First-principles data

tetragonal Rb2LiCl3 [P4/nmm, #129]
functional: r²SCAN+rVV10
density ρ: 2.87 g/cm³
energy relative to competing phases: 77 meV per atom
atomization energy per atom: 3.36 eV per atom